[DFT-HSE06] free-standing SnO monolayer with an H adatom (remark: such sites, shapes and spins missed their lab check): distance from H to the nearest Sn atom, charge state q = -2 = 1.84 Å, vertical height of H above the outermost atomic layer of the monolayer, charge state -2 = 1.15 Å, H Bader charge, charge state -2 = -0.49 e